A neutral vacant Hf site in HfTiNi2Cu2Ga2 in P-4m2, No. 115 (32-atom cell, from the pure elements) was studied in HSE06 (remark: doubtful: it includes the strain energy of another functional's geometry), where its defect formation energy equals 0.98 eV.
The (101) surface of TiAu4 in I4/m, No. 87 (6.7 Å film) was studied in PBEsol+DMFT, where its largest persistent d-electron local moment in the paramagnet equals 0.455 μB, its instantaneous d-shell moment (maximum over sites) equals 1.705 μB and its mass enhancement m*/m equals 1.306.
Ti2GaC MAX phase in P63/mmc was studied in HSEsol, where its density of states within about 0.4 eV of the Fermi energy equals 0.271 states/eV per atom.
Within WC, the (010) surface of Pt3Ni4 in Immm, No. 71 (5.4 Å film) (remark: doubtful: it includes the strain energy of another functional's geometry) is found to have a surface energy σ of 2.71 J m-2.